First-principles data

Q: What does DD-RSH-CAM give for the point defect Y_Zn in ordered Mg0.5Zn0.5Se [#115] (chemically ordered alloy) (remark: the carriers may be the host's own; a further charge may be stable; this method missed its lab check)?
A: The highest stable defect charge state is 1 e.

Q: What does r2SCAN+rVV10 with HSE06 band edges give for Sn on Te's site in rhombohedral Bi2Te3 [R-3m] (on the 6c site with 3 Bi + 2 Te neighbours at a mean 3.36 Å) (remark: a further charge may be stable; this method missed its lab check)?
A: The highest stable defect charge state is 0.00 e.

Q: What does DD-RSH-CAM give for the point defect Ni_Al in luzonite Ga0.75Al0.25As (chemically ordered alloy) (remark: this method missed its lab check)?
A: The highest stable defect charge state is 0.00 e and the lowest stable charge state is -1 e.

Task: estimate the DFT-HSE06 result for Si on N's site in Al7BN8 [Cm] (an ordered alloy, on the 2a site with 1 B + 3 Al neighbours at a mean 1.83 Å) (remark: a further charge may be stable; not checked against measurements).
Answer: highest stable defect charge state 5 e and lowest stable charge state -1 e

Q: What does DD-RSH-CAM give for Li on B's site in BN [F-43m]?
A: The highest stable defect charge state is 1 e and the lowest stable charge state is -2 e.

Q: What does DFT-HSE06 give for the point defect Br_Te in Bi3SbTe6 [#166] (ordered alloy, Wyckoff position 3a, coordinated by 6 Bi at an average distance of 3.26 Å) (remark: a further charge may be stable; this method missed its lab check)?
A: The highest stable defect charge state is 1 e and the lowest stable charge state is 0.00 e.

Q: What does DFT-HSE06 give for the point defect Re_Al in zincblende AlP?
A: The highest stable defect charge state is 2 e.

Task: estimate the r2SCAN with HSE06 band edges result for the point defect C_Y in beta-YF3 (remark: this method missed its lab check).
Answer: highest stable defect charge state 1 e and lowest stable charge state -5 e

Task: estimate the r2SCAN+rVV10 with HSE06 band edges result for the point defect Nb_Zn in zincblende ZnTe.
Answer: highest stable defect charge state 1 e

Task: estimate the DD-RSH-CAM result for the point defect Sn_Zn in zincblende ZnS.
Answer: highest stable defect charge state 2 e and lowest stable charge state 0.00 e

Q: What does r2SCAN with HSE06 band edges give for the point defect Zn_Si in zircon-type ZrSiO4 (remark: a further charge may be stable)?
A: The highest stable defect charge state is 0.00 e and the lowest stable charge state is -2 e.

Q: What does DFT-HSE06 give for the point defect Li_In in ordered In0.5Al0.5P [#115] (remark: a charge may not be stable; a further charge may be stable)?
A: The highest stable defect charge state is 0.00 e.

Task: estimate the DFT-HSE06 result for the point defect As_i in orthorhombic PbZrO3 (remark: a lower state may be missing; a further charge may be stable; this method missed its lab check).
Answer: highest stable defect charge state 5 e and lowest stable charge state -3 e

Q: What does r2SCAN with HSE06 band edges give for the point defect Cd_Be in bromellite (BeO) (remark: a further charge may be stable)?
A: The highest stable defect charge state is 1 e and the lowest stable charge state is -2 e.

Task: estimate the r2SCAN with HSE06 band edges result for the point defect Gd_Al in rhombohedral LaAlO3 [#167].
Answer: highest stable defect charge state 1 e and lowest stable charge state 0.00 e

Task: estimate the DFT-HSE06 result for Na on Cd's site in zinc-blende CdTe [F-43m] (remark: a further charge may be stable; not checked against measurements).
Answer: highest stable defect charge state 0.00 e and lowest stable charge state -1 e

Q: What does DFT-HSE06 give for the point defect Au_i in monoclinic Ga2O3 (remark: a lower state may be missing; a further charge may be stable; this method missed its lab check)?
A: The highest stable defect charge state is 3 e and the lowest stable charge state is 0.00 e.

Q: What does r2SCAN with HSE06 band edges give for Co on Li's site in ferroelectric LiTaO3 [R3c] (remark: a further charge may be stable; the carriers may be the host's own; a charge may not be stable; this method missed its lab check)?
A: The highest stable defect charge state is 5 e.

Task: estimate the DFT-HSE06 result for the point defect Pb_Sb in BiSbTe3 [#10] (chemically ordered alloy) (remark: this method missed its lab check).
Answer: highest stable defect charge state 0.00 e and lowest stable charge state -1 e

Q: What does DD-RSH-CAM give for the point defect Re_In in w-InN (remark: a further charge may be stable; this method missed its lab check)?
A: The highest stable defect charge state is 4 e and the lowest stable charge state is 0.00 e.

Q: What does DFT-HSE06 give for the point defect Mo_Ba in tetragonal BaTiO3 (remark: the perfect host is probably unstable at 0 K; a further charge may be stable)?
A: The highest stable defect charge state is 4 e and the lowest stable charge state is 0.00 e.

Q: What does DD-RSH-CAM give for the point defect P_Pb in galena (PbS) (remark: this method missed its lab check)?
A: The highest stable defect charge state is 1 e and the lowest stable charge state is 0.00 e.

Task: estimate the r2SCAN+rVV10 with HSE06 band edges result for vanadium replacing germanium in ordered GeSe0.25S0.75 [#2] (ordered alloy, Wyckoff position 2i, coordinated by 3 S at an average distance of 2.44 Å) (remark: a charge may not be stable; this method missed its lab check).
Answer: highest stable defect charge state 1 e and lowest stable charge state 0.00 e

Task: estimate the DD-RSH-CAM result for Pt on Zn's site in MgZn7Se8 [F-43m] (an ordered alloy, on the 4b site with 4 Se neighbours at a mean 2.47 Å).
Answer: highest stable defect charge state 1 e

Task: estimate the r2SCAN with HSE06 band edges result for Sr on Al's site in InAl3P4 [P-43m] (an ordered alloy) (remark: this method missed its lab check).
Answer: highest stable defect charge state 0.00 e and lowest stable charge state -1 e

Task: estimate the r2SCAN with HSE06 band edges result for Se on O's site in ferroelectric LiNbO3 [R3c] (remark: a further charge may be stable).
Answer: highest stable defect charge state 4 e and lowest stable charge state 0.00 e

Q: What does DFT-HSE06 give for the point defect Ce_Si in α-Si3N4 (Wyckoff position 6c, coordinated by 4 N at an average distance of 1.74 Å) (remark: the carriers may be the host's own; a charge may not be stable; a further charge may be stable; not checked against measurements)?
A: The highest stable defect charge state is 2 e.

Task: estimate the r2SCAN with HSE06 band edges result for the point defect Cu_Zr in ordered Hf0.5Zr0.5O2 [#65] (remark: a further charge may be stable; a charge may not be stable; the carriers may be the host's own; this method missed its lab check).
Answer: highest stable defect charge state 3 e

Q: What does DFT-HSE06 give for interstitial Ag in cubic BAs [F-43m] (remark: a lower state may be missing; this method missed its lab check)?
A: The highest stable defect charge state is 1 e and the lowest stable charge state is 0.00 e.

Task: estimate the DD-RSH-CAM result for the point defect Pd_Al in YAl3N4 [#8] (ordered alloy, Wyckoff position 2a, coordinated by 4 N at an average distance of 1.95 Å) (remark: a further charge may be stable).
Answer: highest stable defect charge state 3 e and lowest stable charge state -3 e

Task: estimate the DFT-HSE06 result for the point defect Ru_Mg in ordered Mg0.25Zn0.75Se [#215] (chemically ordered alloy).
Answer: highest stable defect charge state 2 e and lowest stable charge state -1 e

Task: estimate the r2SCAN+rVV10 with HSE06 band edges result for interstitial Na in rhombohedral Bi2Se3 [R-3m] (remark: a lower state may be missing; this method missed its lab check).
Answer: highest stable defect charge state 1 e and lowest stable charge state 0.00 e